Computed values

With PBEsol on HSE06 bands + spin-orbit coupling, we obtain for HfSeH2 (No. 107) an electron mobility at 300 K (mean over directions) of 194.0 cm²/(V s), an electron mobility at 300 K (in the basal plane) of 171.0 cm²/(V s), an electron mobility at 300 K (along c) of 240.1 cm²/(V s), a hole mobility at 300 K (mean over directions) of 304.1 cm²/(V s), a hole mobility at 300 K (in the basal plane) of 184.1 cm²/(V s) and a hole mobility at 300 K (along c) of 544.0 cm²/(V s).

With PBEsol on HSE06 bands + spin-orbit coupling, we obtain for intermetallic TiIrZnAl (No. 216) (-3% uniaxial strain along [111]) an electron mobility at 300 K (mean over directions) of 32.99 cm²/(V s), an electron mobility at 300 K (along the stress) of 32.94 cm²/(V s), an electron mobility at 300 K (across the stress, on average) of 33.02 cm²/(V s), a hole mobility at 300 K (mean over directions) of 101.3 cm²/(V s), a hole mobility at 300 K (along the stress) of 107.6 cm²/(V s) and a hole mobility at 300 K (across the stress, on average) of 98.15 cm²/(V s).

With PBEsol on HSE06 bands + spin-orbit coupling, we obtain for HfSnS4 (hafnium tin sulfide) (No. 156) an electron mobility at 300 K (mean over directions) of 27.68 cm²/(V s), an electron mobility at 300 K (in the basal plane) of 40.56 cm²/(V s), an electron mobility at 300 K (along c) of 1.922 cm²/(V s), an electron mobility at 300 K (in the strained plane, on average) of 40.56 cm²/(V s), an electron mobility at 300 K (normal to the strained plane) of 1.922 cm²/(V s) and a hole mobility at 300 K (mean over directions) of 26.06 cm²/(V s).

With PBEsol on HSE06 bands + spin-orbit coupling, we obtain for tetragonal SiS2 (No. 122) (+0.5% uniaxial strain along [100]) an electron mobility at 300 K (mean over directions) of 128.2 cm²/(V s), an electron mobility at 300 K (along the stress) of 116.1 cm²/(V s), an electron mobility at 300 K (across the stress, on average) of 134.3 cm²/(V s), a hole mobility at 300 K (mean over directions) of 22.96 cm²/(V s), a hole mobility at 300 K (along the stress) of 21.98 cm²/(V s) and a hole mobility at 300 K (across the stress, on average) of 23.45 cm²/(V s).